r²SCAN+rVV10 gives the reaction Nb-O + H2 → Nb-H + H-O of one molecule with one Nb-O bond in amorphous Nb2O5 (at one 1.86 Å bond picked as typical, with the attacked Nb bonded to 6 O, and the leaving O to 2 Nb at an angle of 145° to the bond, before the molecule comes) (remark: a learned potential made the glass) a Bader charge on the attacked Nb atom of 2.87 e and a Bader charge q(O) of the leaving atom of -1.12 e.